We ran LAK on r2SCAN geometries on a Ga atom (bonded to 4 O; 3.78 Å from the defect) at an O vacancy (charge +2; the missing O was bonded to 3 Ga; nearest metals Ga at 2.0 Å, Ga at 2.2 Å, Ga at 2.4 Å, Zn at 3.1 Å and Ga at 3.1 Å) in amorphous gallium-zinc oxide (2:1 Ga:Zn) (remark: such values missed their lab check; a learned potential made the glass) and found that its gallium-71 quadrupolar coupling C_Q is -19.7 MHz.
We ran HSE06 on r2SCAN geometries on a Ga atom (with a share of the trapped electrons; neighbours O at 1.90, 1.91 and 1.92 Å; nearest metal Ga at 2.41 Å; 1.71 Å from the defect) at an O vacancy holding one H (charge -1; as H on metal; the missing O was bonded to 3 Ga; nearest metals Ga at 1.7 Å, Ga at 1.9 Å, Ga at 2.3 Å, Ga at 3.4 Å and Ga at 3.6 Å) in amorphous Ga2O3 (remark: such values missed their lab check; a learned potential made the glass; metals trap two of the electrons, and in HSE06 such forms are almost never as stable as charge +1; the sign means little, as η is near 1) and found that its gallium-71 quadrupolar coupling C_Q is 16.7 MHz and its asymmetry parameter of the nuclear quadrupole interaction is 0.93.
When a Ga atom (bonded to 5 O; 3.36 Å from the defect) at an O vacancy (charge 0; the missing O was bonded to 2 In and 2 Zn; nearest metals Zn at 1.6 Å, Zn at 1.7 Å, In at 1.9 Å, In at 2.6 Å and Ga at 3.4 Å) in amorphous In-Ga-Zn oxide (In:Ga:Zn = 2:1:2) is calculated with HSE06 on r2SCAN geometries (remark: such values missed their lab check; a learned potential made the glass), the gallium-71 quadrupolar coupling C_Q is -13.4 MHz.
When a Ga atom (bonded to 4 O; 3.97 Å from the defect) at an O vacancy holding one H (charge -1; as H on metal; the missing O was bonded to 1 Ga and 3 Zn; nearest metals Ga at 1.7 Å, Zn at 2.0 Å, Zn at 2.7 Å, Zn at 3.1 Å and Zn at 3.2 Å) in amorphous In-Ga-Zn oxide (In:Ga:Zn = 1:3:6) is calculated with HSE06 on r2SCAN geometries (remark: such values missed their lab check; a learned potential made the glass; it may ionize in a larger cell; metals trap two of the electrons, and in HSE06 such forms are almost never as stable as charge +1), the gallium-71 quadrupolar coupling C_Q is 21.4 MHz.
We ran LAK on r2SCAN geometries on a Ga atom (bonded to 4 O at 1.80 to 1.88 Å) (the higher in coupling of 2 such) in amorphous indium-gallium oxide (1:5 In:Ga) (defect-free, quenched sample 1) (remark: such values missed their lab check; a learned potential made the glass) and found that its gallium-71 quadrupolar coupling C_Q is -16.0 MHz.
We ran LAK on r2SCAN geometries on a Ga atom (bonded to 4 O; 3.85 Å from the defect) at an O vacancy (charge +2; the missing O was bonded to 1 In, 1 Ga and 1 Zn; nearest metals Zn at 2.0 Å, In at 2.3 Å, Ga at 2.5 Å, Zn at 3.1 Å and In at 3.3 Å) in a-InGaZnO4 (cooling rate 270 K/ps) (remark: such values missed their lab check; a learned potential made the glass) and found that its gallium-71 quadrupolar coupling C_Q is -13.9 MHz.
When a Ga atom (bonded to 4 O; to 5 O without the defect; 2.73 Å from the defect) at interstitial H (charge +1; as a hydroxyl; nearest metals Ga at 2.5 Å, Ga at 2.5 Å, Ga at 2.7 Å, Ga at 2.7 Å and Ga at 2.8 Å) in amorphous mixed oxide of indium, gallium and zinc in the atomic proportions 1:4:1 is calculated with LAK on r2SCAN geometries (remark: such values missed their lab check; a learned potential made the glass), the gallium-71 quadrupolar coupling C_Q is 21.4 MHz.
When a Ga atom (bonded to 4 O; 3.75 Å from the defect) at interstitial H (charge -1; as a hydroxyl; nearest metals In at 2.4 Å, Ga at 2.5 Å, In at 2.5 Å, In at 2.7 Å and Ga at 3.0 Å) in amorphous In-Ga oxide (In:Ga = 1:1) is calculated with r²SCAN (remark: such values missed their lab check; a learned potential made the glass; metals trap two of the electrons, and in HSE06 such forms are almost never as stable as charge +1; includes a lasting rearrangement of the glass), the gallium-71 quadrupolar coupling C_Q is -22.3 MHz and the asymmetry parameter of the nuclear quadrupole interaction is 0.24.
When a Ga atom (bonded to 4 O; 2.67 Å from the defect) at interstitial H (charge +1; as a hydroxyl; nearest metals Zn at 2.5 Å, In at 2.5 Å, In at 2.6 Å, Ga at 2.7 Å and In at 3.1 Å) in amorphous mixed oxide of indium, gallium and zinc in the atomic proportions 2:1:1 is calculated with r²SCAN (remark: such values missed their lab check; a learned potential made the glass), the gallium-71 quadrupolar coupling C_Q is 14.4 MHz and the asymmetry parameter of the nuclear quadrupole interaction is 0.82.
When a Ga atom (bonded to 5 O at 1.88 to 2.09 Å) in amorphous gallium-zinc oxide (1:1 Ga:Zn) (defect-free, quenched sample 1) is calculated with r2SCAN with semicore states (remark: such values missed their lab check; a learned potential made the glass), the gallium-71 quadrupolar coupling C_Q is -24.2 MHz.
We ran r²SCAN on a Ga atom (bonded to 4 O; 3.31 Å from the defect) at an O vacancy holding one H (charge -1; as H on metal; the missing O was bonded to 4 Ga; nearest metals Ga at 1.7 Å, Ga at 2.0 Å, Ga at 2.2 Å, Ga at 2.2 Å and Ga at 3.3 Å) in amorphous indium-gallium oxide (1:2 In:Ga) (remark: such values missed their lab check; a learned potential made the glass; it may ionize in a larger cell; metals trap two of the electrons, and in HSE06 such forms are almost never as stable as charge +1) and found that its gallium-71 quadrupolar coupling C_Q is 6.9 MHz and its asymmetry parameter of the nuclear quadrupole interaction is 0.76.
We ran r²SCAN on a Ga atom (bonded to 4 O; 3.75 Å from the defect) at interstitial H (charge -1; as a hydroxyl; nearest metals Zn at 2.4 Å, In at 2.7 Å, In at 2.8 Å, Ga at 2.8 Å and Ga at 3.0 Å) in amorphous mixed oxide of indium, gallium and zinc in the atomic proportions 1:3:2 (remark: such values missed their lab check; a learned potential made the glass; it may ionize in a larger cell; metals trap two of the electrons, and in HSE06 such forms are almost never as stable as charge +1) and found that its gallium-71 quadrupolar coupling C_Q is 20.1 MHz and its asymmetry parameter of the nuclear quadrupole interaction is 0.89.
When a Ga atom (bonded to 4 O; to 5 O without the defect; 2.17 Å from the defect) at an O vacancy holding one H (charge +1; as H on metal; the missing O was bonded to 1 In and 2 Ga; nearest metals Ga at 1.8 Å, In at 1.9 Å, Ga at 2.2 Å, Ga at 3.6 Å and Ga at 3.7 Å) in amorphous mixed oxide of indium, gallium and zinc in the atomic proportions 1:2:1 is calculated with r²SCAN (remark: such values missed their lab check; a learned potential made the glass; includes a lasting rearrangement of the glass), the gallium-71 quadrupolar coupling C_Q is -14.6 MHz and the asymmetry parameter of the nuclear quadrupole interaction is 0.70.
We ran HSE06 on r2SCAN geometries on a Ga atom (bonded to 4 O at 1.80 to 1.89 Å) (the lower in coupling of 2 such) in amorphous indium-gallium oxide (2:1 In:Ga) (defect-free, quenched sample 1) (remark: such values missed their lab check; a learned potential made the glass; the sign means little, as η is near 1) and found that its gallium-71 quadrupolar coupling C_Q is 18.6 MHz.
We ran LAK on r2SCAN geometries on a Ga atom (bonded to 4 O at 1.81 to 1.92 Å) in amorphous mixed oxide of indium, gallium and zinc in the atomic proportions 1:1:2 (defect-free, quenched sample 4) (remark: such values missed their lab check; a learned potential made the glass) and found that its gallium-71 quadrupolar coupling C_Q is 26.9 MHz.
When a Ga atom (bonded to 4 O at 1.81 to 1.85 Å) in amorphous In-Ga-Zn oxide (In:Ga:Zn = 5:1:3) (defect-free, quenched sample 1) is calculated with HSE06 on r2SCAN geometries (remark: such values missed their lab check; a learned potential made the glass), the gallium-71 quadrupolar coupling C_Q is -13.6 MHz.